First-principles data

Compound & System & Theory & Remark & Result \\
\hline
H/Ge(111) at a coverage of one H on every top-layer Ge atom & etch step (*Ge)GeCl3 → *GeCl + GeCl2(g) (GeCl2 leaving; once the site has reacted with 2 HCl), lateral cell size: 1.25 nm² & r2SCAN+rVV10 & may include the relief of strain in an etched pit & Δμ per cell along the outward normal (final minus initial surface, any gaseous product removed) 0.32 e Å \\
amorphous Si2N2O with 1.7 NH2, 3.4 OH and 3.4 NH per nm² & etch step (*O)Si(OH)3 + H2O(g) → *OH + Si(OH)4(g) (H2O breaking the last Si-O back bond, with a neighbouring group of the surface as the proton's relay; once the site has reacted with 2 H2O), at the Si that starts bonded to O at 1.62, O at 1.63, O at 1.63 and O at 1.68 Å, whose 1.68 Å bond breaks, 1.18 nm² cell & r2SCAN+rVV10 & one patch of a glass that a learned potential made; one site of one small amorphous model; the saddle covers only a later part of the step; the surface is metastable, as it has a lower form & outward dipole moment of the cell at the TS relative to the unreacted surface 0.32 e Å; Hirshfeld charge of the reacting Si in the TS 0.54 e; Hirshfeld charge of the reacting N in the TS -0.30 e \\
clean Si(111)-2×2 with adatoms & reaction Si3H8(g) → SiH(SiH3)2* + H* (dissociative adsorption; SiH(SiH3)2 goes to the Si adatom and H to the Si rest atom) at an adatom and the nearest rest atom (bare Si and bare Si), 1.54 nm² cell & r2SCAN+rVV10 & - & outward dipole moment of the cell at the transition state relative to the unreacted surface 0.16 e Å; Hirshfeld partial charge of the reacting H at the TS -0.07 e; outward dipole moment change of the cell, from the pre-step surface to the adsorbed products 0.18 e Å \\
hydroxylated monoclinic ZrO2(-111), with 2.3 terminal OH, 2.3 bridging OH and 2.3 H2O per nm² & reaction O-H* + AlCl3 → O-AlCl2* + HCl (first ligand exchange), 1.33 nm² cell & r2SCAN+rVV10 & other bonds change too & outward dipole moment of the cell at the transition state relative to the unreacted surface -0.75 e Å; ε$_{HOMO}$ of the product slab relative to the vacuum level after removal of any volatile product -7.12 eV; position of the reacted slab's lowest empty electronic state relative to E$_{vac}$ after release of any product gas -2.87 eV; reaction-induced change in the cell's outward surface dipole, with any gaseous byproduct removed, relative to the surface before the step -0.50 e Å \\
OH/H-terminated AlN(10$\bar{1}$0) (one OH per surface Al, one H per surface N) & etch step *Al + *NH + HCl(g) + H2O(g) → *Al-Cl + *NH-H + H2O(g) (HCl splitting its H-Cl bond over Al and NH, with H2O as the proton's relay), lateral cell size: 0.93 nm² & r2SCAN+rVV10 & the saddle covers only a later part of the step; the surface is metastable, as it has a lower form & outward dipole moment of the cell at the TS relative to the unreacted surface -0.15 e Å \\
amorphous Si3N4 with 4.3 F and 4.3 NH per nm² & etch step H(g) → H (on the site's neighbour N), with the surface's Si-N parted (the first reaction of H• near the Si-N back bond of (*N)2SiF2; once the site has reacted with 1 HF), near the site: one N that starts bonded to Si at 1.72, Si at 1.74 and Si at 1.77 Å, 1.16 nm² cell & r2SCAN+rVV10 & its edge-sharing tetrahedra may be unusually reactive; one patch of a glass that a learned potential made; one site of one small amorphous model; the surface is metastable, as it has a lower form & change in surface-normal dipole per cell with products adsorbed vs. the pre-reaction surface (outward positive) 0.13 e Å \\
hydroxylated α-cristobalite SiO$_2$(101) (single silanols, 4.9 OH/nm²) & reaction In-O-H* + GaMe3 → In-O-GaMe2* + CH4 (next cycle's ligand exchange; following O-H* + InMe3 → O-InMe2* + CH4 and then O-InMe2* + H2O → O-InMe(OH)* + CH4 and then O-InMe(OH)* + H2O → O-In(OH)2* + CH4; the grafted In is bonded to one O and one OH of the surface), computational cell spanning 1.63 nm^2 & r2SCAN+rVV10 & the starting surface has a lower form & reaction-induced change in the cell's outward surface dipole, with any gaseous byproduct removed, relative to the surface before the step -0.21 e Å \\
Si0.5Ge0.5(100)-(2×1), with one Cl on each dimer atom & etch step (*GeCl)(*Si)2SiCl + HCl(g) → (*GeCl)(*Si)SiCl2 + *SiH (HCl breaking the Si-Si back bond), at the Si that starts bonded to Cl at 2.05, Si at 2.34, Si at 2.36 and Ge at 2.47 Å, whose 2.36 Å bond breaks, 1.22 nm² cell & r2SCAN+rVV10 & one random arrangement of the alloy & outward dipole moment of the cell at the TS relative to the unreacted surface -0.04 e Å; Hirshfeld charge of the reacting Cl in the TS -0.16 e; Hirshfeld charge of the reacting H in the TS -0.04 e; change in surface-normal dipole per cell with products adsorbed vs. the pre-reaction surface (outward positive) 0.02 e Å \\
clean mixed-dimer InP(001)-2×4 & reaction As(CH3)3(g) → As(CH3)2* + CH3* (dissociative adsorption; As(CH3)2 goes to the P atom and CH3 to the In atom) at the two atoms of one dimer (bare In and bare P), computational cell spanning 2.77 nm^2 & r2SCAN+rVV10 & - & outward dipole moment of the cell at the transition state relative to the unreacted surface 0.29 e Å; outward dipole moment change of the cell, from the pre-step surface to the adsorbed products 0.36 e Å \\
clean In$_{0.5}$Ga$_{0.5}$As(110) surface & etch step *AsH + HCl(g) → Cl (on 1 In) + *AsH-H (HCl splitting its H-Cl bond; once the site has reacted with 1 HCl), lateral cell size: 1.46 nm² & r2SCAN+rVV10 & the alloy is an ordered stand-in & outward dipole moment of the cell at the TS relative to the unreacted surface -0.13 e Å; change in surface-normal dipole per cell with products adsorbed vs. the pre-reaction surface (outward positive) -0.23 e Å \\
clean GaN(10$\bar{1}$0) surface & etch step (*N)2(*NH)GaF → the surface without it + GaF(g) (GaF leaving; once the site has reacted with 1 HF), lateral cell size: 0.99 nm² & r2SCAN+rVV10 & it's only for a move to another site; the saddle may be that of another motion & outward dipole moment of the cell at the TS relative to the unreacted surface 0.25 e Å \\
bare diamond(100), with symmetric dimers (2×1) & etch step XeF2(g) → F (on 1 C) + XeF (on 1 C) (XeF2 breaking its Xe-F bond), 1.01 nm² cell & r2SCAN+rVV10 & r2SCAN+rVV10's magnetism here may be an artefact & outward dipole moment of the cell at the TS relative to the unreacted surface -0.21 e Å; Hirshfeld charge of the reacting C in the TS 0.03 e; Hirshfeld charge of the reacting Xe in the TS 0.49 e; Hirshfeld charge of the reacting F in the TS -0.24 e; change in surface-normal dipole per cell with products adsorbed vs. the pre-reaction surface (outward positive) -0.64 e Å \\
bare monoclinic-phase HfO$_2$($\bar{1}$11) & reaction BCl3 → BCl2* + Cl* (dissociative adsorption), computational cell spanning 1.31 nm^2 & r2SCAN+rVV10 & - & outward dipole moment change of the cell, from the pre-step surface to the adsorbed products -0.35 e Å \\
hydroxylated α-Al2O3(0001), with 15.3 bridging OH per nm² & reaction O-H* + AlMe2Cl → O-AlMe2* + HCl (first ligand exchange), 1.37 nm² cell & r2SCAN+rVV10 & the saddle may be that of another motion & outward dipole moment of the cell at the transition state relative to the unreacted surface -0.87 e Å \\
clean GaSb(110) surface & etch step *Ga + *SbH2 + HBr(g) → *Ga-Br + SbH3(g) (HBr turning SbH2 into SbH3; once the site has reacted with 2 HBr), lateral cell size: 1.58 nm² & r2SCAN+rVV10 & the saddle covers only a later part of the step & outward dipole moment of the cell at the TS relative to the unreacted surface -0.02 e Å \\